Simulation summary

When B at the Σ17 (530)[001] STGB in bcc W (areal solute density 1/0.88 nm⁻²) is calculated with r2SCAN (remark: this method missed its lab check), the E_seg,min (from a bulk W interstitial site, negative if bound) is -3.97 eV.